First-principles data

m-HfO2(-111) bearing 2.3 nm⁻² terminal and 2.3 nm⁻² bridging OH, then with Cl substituted for OH at 3.1 nm⁻², recoil ejection of HfCl from the surface, kick along the outward normal to the group HfCl as a whole with ligands that it shared with its neighbours, which has 6 Hf-O, 1 Hf-Cl and 1 Cl-Hf bonds to the surface and whose Hf lies 2.51 Å below the highest atom, 1.31 nm² cell at 0 K | r2SCAN molecular dynamics (remark: not checked against measurements) | outward kinetic energy left to the HfCl2O2 once it has escaped (estimated after a recoil of 24.47 eV) 1.17 eV | outward kinetic energy left to the HfCl2O2 once it has escaped (estimated after a recoil of 26.44 eV) 3.05 eV | outward kinetic energy left to the HfCl2O2 once it has escaped (estimated after a recoil of 30.73 eV) 6.16 eV